Simulation summary

- WF2/t-WSi2(112) (Si-terminated): rev-vdW-DF2 (remark: some starts fell apart, so it may be short-lived) q_ads (Bader) -0.12 e, ΔΦ (after minus before adsorption) at one adsorbate per 1.24 nm² 0.70 eV, maximum harmonic vibrational wavenumber of the adsorbate 574 cm^-1